DFT results

rhombohedral Tl$_{3}$LaS$_{3}$ in R$\bar{3}$, rhombohedral by r2SCAN+rVV10 => ρ 6.51 g/cm3, decomposition energy (negative if stable) 39 meV per atom, atomisation energy per atom 4.05 eV atom⁻¹
tetragonal MnFeGe in I4mm, tetragonal by DFT (r2SCAN) => ρ 7.74 g/cm3, atomisation energy per atom 3.95 eV atom⁻¹, DOS at E$_{F}$ 0.622 per eV per atom
tetragonal ZnSc$_{4}$Ge$_{3}$O$_{4}$ in P$\bar{4}$m2, tetragonal by DFT-PBEsol => ρ 4.76 g/cm3, decomposition energy (negative if stable) 111 meV per atom, DOS at E$_{F}$ 0.24 per eV per atom
orthorhombic CrPd$_{2}$ in Immm, orthorhombic by DFT (r2SCAN) => ρ 9.98 g/cm3, decomposition energy (negative if stable) -3 meV per atom, atomisation energy per atom 4.06 eV atom⁻¹, DOS at E$_{F}$ 0.80 per eV per atom